CaCuAuSiSe4 (C2, #5)
functional: PBEsol
remark: doubtful: the cell and its end members may not have kept one structure
ΔH_mix relative to CaAu2SiSe4 (I222) and CaCu2SiSe4 (I222): 5.948 meV per atom